amorphous In71W16Mg13 oxide by r2SCAN+rVV10 (remark: a learned potential made the glass) -> mass density 6.69 g/cc
a-In–Zn–O (30.5 at.% In, 11.9 at.% Zn and 57.6 at.% O) by r2SCAN+rVV10 (remark: a learned potential made the glass; this method failed its lab check; its conductivities tend to be low) -> Allen–Feldman thermal conductivity κAF at room temperature 0.801 W/m·K, α(300 K) 0.314 mm²/s
a-LaAlO₃, Al antisite on the La site by HSE06 (remark: this method missed its lab check; a learned potential made the glass; only 3 of 6 sites gave a value) -> standard deviation over sites of the vertical charge transition level above the VBM, charge -1 to 0 0.26 eV
a-Hf₂Si₂N₂O₅, substitutional H impurity at the O site, site-averaged by HSE06 (remark: this method missed its lab check in oxides; a learned potential made the glass; only 2 of 6 sites gave a value) -> E_vert(0→-1) referenced to the valence band maximum 3.88 eV, 0 → -1 charge transition level below the conduction band bottom, atoms fixed in the relaxed structure of charge state 0 0.58 eV
a-TeO₂, Ag interstitial, site-averaged by HSE06 (remark: this method failed its lab check; a learned potential made the glass) -> trap level Et − Ev (+1/-1) 2.40 eV, trap depth Ec − Et (+1/-1) 1.52 eV
a-Si–Ca–O (20.9 at.% Si, 18.6 at.% Ca and 60.5 at.% O) by r2SCAN+rVV10 (remark: a learned potential made the glass) -> mass density 2.79 g/cc
a-Si–Y–O–N (27.5 at.% Si, 10.2 at.% Y, 46.8 at.% O and 15.6 at.% N) by r2SCAN (remark: a learned potential made the glass) -> formation energy per atom (ΔEf) -2.630 eV/atom
amorphous Na34Al31Si20Mg15 oxide by r2SCAN+rVV10 (remark: a learned potential made the glass) -> specific heat capacity in the harmonic approximation at 100 K 0.342 J g⁻¹ K⁻¹, specific heat capacity in the harmonic approximation at 150 K 0.517 J g⁻¹ K⁻¹, specific heat capacity in the harmonic approximation at 200 K 0.655 J g⁻¹ K⁻¹, specific heat capacity in the harmonic approximation at 250 K 0.764 J g⁻¹ K⁻¹, specific heat capacity in the harmonic approximation at room temperature 0.849 J g⁻¹ K⁻¹, specific heat capacity in the harmonic approximation at 400 K 0.969 J g⁻¹ K⁻¹
a-Si–Al–O (23.3 at.% Si, 12 at.% Al and 64.7 at.% O) by r2SCAN with HSE06's shift (remark: a learned potential made the glass) -> calculated optical gap E_opt from Tauc extrapolation 6.348 eV, optical constant n at 633 nm 1.500
a-Si–La–B–O (18.5 at.% Si, 12.3 at.% La, 5.4 at.% B and 63.7 at.% O) by r2SCAN (remark: a learned potential made the glass) -> static dielectric constant ε0 11.077
FeCoNbZr metallic glass (atomic ratio Fe:Co:Nb:Zr = 65:17:13:5) by r2SCAN (remark: a learned potential made the glass; some cells are partly ordered) -> mass density 7.98 g/cc
a-Sn–Ga–In–Zn–O (22.1 at.% Sn, 6.5 at.% Ga, 4.3 at.% In, 3.3 at.% Zn and 63.8 at.% O) by r2SCAN+rVV10 (remark: a learned potential made the glass; this method failed its lab check; its conductivities tend to be low) -> Allen–Feldman thermal conductivity κAF at room temperature 0.824 W/m·K, α(300 K) 0.327 mm²/s
amorphous Si52Al48 oxynitride with 20% N by r2SCAN (remark: a learned potential made the glass) -> static dielectric constant ε0 6.678
a-Ti–Ta–Nb–O (18.7 at.% Ti, 6.6 at.% Ta, 5.9 at.% Nb and 68.8 at.% O) by r2SCAN+rVV10 (remark: a learned potential made the glass) -> average Born effective charge of Nb 6.40 e, average Born effective charge of O -2.65 e, average Born effective charge of Ta 6.74 e, average Born effective charge of Ti 5.33 e
a-W₄N by r2SCAN (remark: a learned potential made the glass) -> ρ (Kubo-Greenwood, 300 K) 170 μΩ·cm
a-Zn–In–Ga–O (25.7 at.% Zn, 13.1 at.% In, 6.3 at.% Ga and 54.9 at.% O) by r2SCAN+rVV10 (remark: a learned potential made the glass; this method failed its lab check; its conductivities tend to be low) -> vibrational thermal conductivity at 600 K in the Allen–Feldman model 0.866 W/m·K